{"formula": "aqueous reaction Si(NH2)3-N(SiH3)2 + HF + H3PO4 (Si–N cleavage, silicon nitride cluster model)", "case": "reactants plus 3 explicit H2O, preformed etchant complex conc. 1 M, associative mechanism", "xc": "PBE0-D3(BJ)/SMD//B3LYP-D4", "remark": "this method missed its lab check", "Gibbs energy of the eighth transition state relative to the separated reactants (Si-F forms, 25 °C) [kJ/mol]": -44.4, "Gibbs energy of the eighth intermediate relative to the separated reactants (adduct, 25 °C) [kJ/mol]": -129.8, "Gibbs energy of the ninth transition state relative to the separated reactants (H transfer, 25 °C) [kJ/mol]": -80.2, "Gibbs energy of the ninth intermediate relative to the separated reactants (adduct, 25 °C) [kJ/mol]": -83.9, "Gibbs energy of the tenth transition state relative to the separated reactants (Si-N breaks, 25 °C) [kJ/mol]": -66.6}